DFT results

We ran r²SCAN on HSE06 geometries on Hg on Si's site in α-quartz SiO2 [P3221] (charge +1, spin 3/2, about C1 symmetry, nucleus: Si with 4 O at 1.59 to 1.67 Å, 1.67 Å from the atom with the most spin) (remark: a lower, rearranged state exists; the ground state is unsure) and found that its N↑ − N↓ in the atom's Voronoi cell is -0.008 electrons.

When an In atom (bonded to 6 O; 3.40 Å from the defect) at interstitial H (charge -1; as a hydroxyl; nearest metals Ga at 2.4 Å, In at 2.8 Å, Ga at 2.9 Å, Ga at 3.1 Å and Ga at 3.4 Å) in amorphous oxide of In and Ga in the atomic ratio 1:2 is calculated with DFT (r2SCAN) (remark: not checked against measurements; a learned potential made the glass; metals trap two of the electrons, and in HSE06 such forms are almost never as stable as charge +1; without the cell's charged background, about 0.2 eV higher per unit of positive charge; with the core hole its sign may differ), the initial-state In 1s core-level shift (CLS) from the mean In binding energy in the defect-free film is -0.37 eV and the initial-state In 1s core-level binding energy shift relative to the same atom in the defect-free structure is 0.22 eV.

When surface Co(CO)2 splitting into Co(CO) and CO, all adsorbed, on Al/Co-terminated CoAl(110) precovered with 6.6 CO per nm² (0.91 nm² cell) is calculated with optB88-vdW//rev-vdW-DF2 (remark: the same calculation in rev-vdW-DF2 missed its lab check on clean surfaces' barriers), the activation energy of the reverse reaction from the separately adsorbed products is 0.65 eV and the transition-state destabilization relative to the clean surface, both energies referenced to the gas (positive = less stable) is 1.25 eV.

When substitutional nitrogen on the carbon site complexed with hydrogen in an interstitial position (N_C–H_i) in β-carborundum (3C polytype, charge 0, C2v symmetry, local vibrational mode: the highest of 4) is calculated with DFT (r2SCAN), the kinetic energy distribution (KED) fraction for the H atom in the defect is 0.96 and the angle of the mode eigenvector to a ⟨110⟩ axis at the defect's hydrogen atom is 0 degrees.

We ran RPBE on r²SCAN+rVV10 geometries on one Cd atom on free-standing monolayer 1T-PtSe2 with two Se vacancies, one in each face and as close as they can be (remark: not checked against measurements; leaving the opening costs more) and found that its through-sheet diffusion barrier from where the atom lands is 1.04 eV.

We ran hybrid DFT (HSE06) on an O vacancy near the interface of SiO2 on the polar faces of Al0.25Ga0.75N (1.8 Å into the amorphous SiO2 from interface 2, the N face, (000-1), of Al0.25Ga0.75N against SiO2, at a site bonded to 1 Ga + 1 Si) (remark: one site in one model; shallow levels aren't counted; the defect moves or rebonds away from this site) and found that its q(EF = E_VBM), Al0.25Ga0.75N is 2 e and its charge state with the lowest formation energy for EF at the CBM of Al0.25Ga0.75N is 0.00 e.

When substitutional phosphorus on the silicon site complexed with a missing oxygen atom (P_Si–v_O) in zircon-type hafnium(IV) silicate (charge 0, spin 1/2, about Cs symmetry, nucleus: Hf with 7 O at 2.11 to 2.26 Å, with the most spin) is calculated with DD-PBE0 on HSE06 geometries (remark: hardly checked against measurements for such a metal; this charge is never the stable one; the orbital term is left out, and may be large; the isotropic part lacks core polarization), the Hf-177 isotropic HFCC is 90.3 MHz and the axial part (A∥ − A_iso)/2 of the ¹⁷⁷Hf hyperfine tensor is 11.0 MHz.

We ran RPBE on rescaled r²SCAN geometries on the C–C interstitial–interstitial complex in cubic Co (cobalt metal) [#225] (108-site supercell, 3.72 Å apart, sharing 1 host neighbour, each C beside 6 Co) (remark: not checked against measurements) and found that its binding energy (positive for attraction) is -0.106 eV.

When the etch step (*N)2(*NH)Si(CF3) + HF(g) + H2O(g) → (*N)2SiF(CF3) + *NH2 + H2O(g) (HF breaking the Si-N back bond (to *NH), with H2O as the proton's relay) on β-Si3N4(0001) with 6.0 NH2 and 6.0 NH per nm² (1.50 nm² cell) is calculated with rev-vdW-DF2//r²SCAN+rVV10 (remark: not checked against measurements; a proton is already shared or passed in the adsorbed state), the combined adsorption energy E_ads of both molecules in the pre-reaction complex (negative if favourable) is -1.40 eV.

When one Ar atom in a-HfAl2O5 (at one cell's lowest site, centred 0.74 Å from the nearest atom of the undisturbed glass, closest contact Ar to O 2.59 Å) is calculated with r²SCAN+rVV10 (remark: not checked against measurements; a learned potential made the glass; bonds of the glass change; counted from a lower form of the glass), the solution energy (relative to the free gas, negative if bound) is 1.89 eV and the ZPE correction to E_sol is 0.04 eV.

We ran ωB97M-V/C-PCM//B3LYP-D4 with no outer waters on the aqueous equilibrium [Ge(OH)5]⁻ + C3H6O3 ⇌ [Ge(C3H4O3)(OH)3]⁻ + 2 H2O (ligand, in any protonation state: L-lactate) (remark: not checked against measurements, and ωB97M-V/SMD's mean absolute error on binding constants is 9.3 log units) and found that its log K at 25 °C is 12.6.

We ran DFT (r2SCAN) on sphalerite-type GaN with Cr occupying 8.33% of the cation sublattice (stress-free, one quasi-random Ga44Cr4N48 cell) (remark: not checked against measurements) and found that its energy referenced to the wurtzite polymorph is 3.1 meV per formula unit.

When a Si atom (in C6H16NSi; bonded to 2 H and N, and to N of the surface) of reacted SiH3(NiPr2) (split into C6H16NSi (on Ga and N) and H (on Ga)) on clean GaN(10-10) surface (coverage 1.01 per nm²) is calculated with HSE06 ΔSCF on r²SCAN+rVV10 geometries (remark: not checked against measurements; other products may be lower), the ΔEB(Si 2p3/2) relative to gaseous SiH3(NiPr2) (reference Si bound to 3 H and N) is -0.14 eV.

We ran DFT (PBEsol) on antipolar o-ZrO2 (Pbca) with 6.25% of cation sites occupied by Al and 6.25% by Ta (clamped to the polar phase's (001) plane at -2% biaxial strain, in its own lowest orientation, one quasi-random Zr28Al2Ta2O64 cell) (remark: not checked against measurements) and found that its total energy relative to the ferroelectric orthorhombic (Pca2_1) film is -9.0 meV per formula unit.

When the ligand transfer O* + SiF4 → O-SiF3* + F*, which hands F to a top Hf atom (originally bonded to 6 O) on adsorbate-free m-HfO2(-111) (1.31 nm² cell) is calculated with r²SCAN+rVV10, the ZPE contribution to the adsorption energy of the unreacted adsorbed state is 0.05 eV and the ZPE correction to the reaction energy (separated reactants → product) is 0.04 eV.

We ran rev-vdW-DF2 on the splitting of adsorbed RhF into rhodium and fluorine adatoms on the (111) face of rhodium already covered with 11.9 zinc atoms per square nanometer (1.01 nm² cell) (remark: this method missed its lab check on clean surfaces' barriers; the surface itself rearranges; the layer rearranges into a higher form than its reference, and a lower one may exist) and found that its activation energy of the reverse reaction from the separately adsorbed products is 0.29 eV.

We ran rev-vdW-DF2//r²SCAN+rVV10 on the removal of one surface atom as AlBr3(g) on originally adsorbate-free amorphous Al2O3 following oxygen-to-bromine exchange (5.4 O removed per nm², 2 Br added per O removed) (1.11 nm² cell) (remark: not checked against measurements; a rebuilt layer, which a real surface needn't reach; an upper bound; one patch of a glass that a learned potential made; the slab may be too thin) and found that its E_removal (easiest site found, any ligands from the surface) is 1.11 eV.

We ran r²SCAN+rVV10 on the reaction Cl* → Cl(g) (desorption of a radical) at a surface Ga atom on otherwise clean mixed-dimer GaP(001)-(2×4) surface (a neighbouring P bears nothing, 2.36 nm² cell) (remark: not checked against measurements) and found that its desorption energy (E_des) is 2.80 eV.

When CH4 on the Al/Cu-terminated η2-CuAl(001) surface, with a the longest and b the shortest cell axis is calculated with detailed balance with unit sticking on optB88-vdW//rev-vdW-DF2 (remark: the same calculation in rev-vdW-DF2 missed its lab check on binding energies), the log10 k_des (s⁻¹) at 200 °C is 10.8, the log10 k_des (s⁻¹) at 300 °C is 10.9 and the log10 k_des (s⁻¹) at 400 °C is 10.9.

We ran transition-state theory on HSE06-D3(BJ)//r²SCAN+rVV10 on the reaction GaCl(g) + H* → GaHCl* (insertion in a surface bond) at a surface Al atom on H-terminated AlN(0001) (H on three top atoms in four, 1.00 nm² cell) (remark: not checked against measurements; a lower path may exist; other bonds change too) and found that its log10 of the reaction rate per free site in s⁻¹ from the gas at 1 Torr and 1100 °C is 2.1, its log10 of the reaction rate per free site in s⁻¹ from the gas at 1 Torr and 1350 °C is 2.1 and its log10 of the reaction rate per free site in s⁻¹ from the gas at 1 Torr and 1600 °C is 2.1.

When the reaction Ir(EtCp)(cod)* → Ir(cyclo[C(CHCH3)CHCHCHCH])(cod)* + H* on Ir(111) precovered with 3.7 CO per nm² (1.61 nm² cell, cod: 1,5-cyclooctadiene) is calculated with r²SCAN+rVV10//rev-vdW-DF2 (remark: the same calculation in rev-vdW-DF2 missed its lab check on clean surfaces' barriers; any barrier to entering the layer is left out), the transition-state level on the energy profile, with the gas-phase reactant as zero is -1.21 eV.

We ran r²SCAN with semicore states on a Zn atom (bonded to 4 O at 1.95 to 2.02 Å) in amorphous oxide with a metal composition of In:Ga:Zn = 5:1:6 (defect-free, quenched sample 7) (remark: such values missed their lab check; a learned potential made the glass) and found that its ⁶⁷Zn C_Q is -14.2 MHz.

When the surface reaction CHOH_ads → HCO_ads + H_ads on RuAl(110), Al/Ru termination is calculated with rev-vdW-DF2 (remark: further bonds break past the saddle), the r(O···H) of the scissile bond in the transition structure is 1.29 angstrom, the TS imaginary mode frequency with a frozen slab (absolute value) is 1271 cm⁻¹, the net charge on the adsorbate at the saddle point (Bader partitioning) is -0.36 e and the ΔZPE‡ (forward) is -0.16 eV.

We ran r²SCAN+rVV10 on single Sn atom on freestanding 1T-HfSe2 monolayer with two Se vacancies at nearest sites on opposite faces (where it lands) (remark: the spin state depends on the k-mesh) and found that its μ_Sn (Hirshfeld) is 0.87 Bohr magnetons and its N↑ − N↓ is 2 Bohr magnetons.